Calculated properties

When cubic F6 Sc1 Zr1 (No. 225) is calculated with PBEsol, the energy of formation is -3.65 eV per atom.
We ran LDA on tetragonal Mg1 S2 Se1 Sn2 (No. 139) and found that its mean electron mass is 0.26 electron masses.
We ran HSE06 on Sc3Ru2Tl (P4/mmm) and found that its lowest optical phonon at the zone centre (negative if imaginary) is 68.98 cm⁻¹.
We ran r²SCAN on cubic At1 Hg1 (No. 216) (on the lattice of AgAt) and found that its density of states within about 0.2 eV of the Fermi level is 0.576 states/eV per atom and its mean Fermi velocity is 5.089 10⁵ m/s.
When NbZn2 (I4/mmm) is calculated with r²SCAN, the density is 8.184 g/cm³, the mean distance to the nearest neighbour is 2.673 Å, the lattice constant a is 2.864 Å, the lattice constant c is 11.07 Å and the mean distance from the Zn site to its 12 nearest neighbours is 2.759 Å.
We ran HSE06 on tetragonal K1 Li2 P1 S4 (No. 121) and found that its energy of formation is -1.08 eV per atom.
We ran r²SCAN on trigonal Ga3 N1 P1 Sb1 (No. 156) (at 2 GPa) and found that its density of states within about 0.2 eV of the Fermi level is 0.146 states/eV per atom.
We ran PBEsol on Sr5Mg (P-62m) and found that its energy of formation is 0.03 eV per atom.
In experiments on CdTe (F-43m), the bulk modulus is 42 GPa (cubic ZnS type, mean cation polyhedral modulus, equals crystal's by symmetry). We ran AFQMC on cadmium telluride and found that its bulk modulus is 46 GPa.
We ran LDA on tetragonal Nb2 Pt1 (No. 140) (+1.6% biaxial strain in the (001) plane, other dimensions held) and found that its density of states within about 0.2 eV of the Fermi level is 0.991 states/eV per atom.
We ran PBEsol on Y5InN6 (P2/m) and found that its energy of formation is -1.50 eV per atom.
When orthorhombic B3 N2 P1 (No. 44) (-1.5% biaxial strain in the (100) plane) is calculated with HSE06, the calculated band gap is 1.75 eV.
We ran r2SCAN+D4 on Rb4TlF5 (I4) and found that its volume is 22.1 Å³ per atom.
When hexagonal C2 Lu4 S1 Se1 (No. 187) is calculated with HSE06 (remark: doubtful), the calculated smallest direct gap is 1.098 eV.
When tetragonal N1 Nb1 O2 Sr1 (No. 99) is calculated with r²SCAN, the shear modulus (Hill average) is 53.46 GPa, the Young's modulus (Hill average) is 134.5 GPa, the elastic constant C11 is 289.6 GPa, the elastic constant C12 is 93.54 GPa and the elastic constant C13 is 88.27 GPa.
We ran SevenNet-l3i5 (machine-learned potential) on cubic Al1 Cu1 Ga1 Ni1 (No. 216) and found that its energy of formation is -0.35 eV per atom.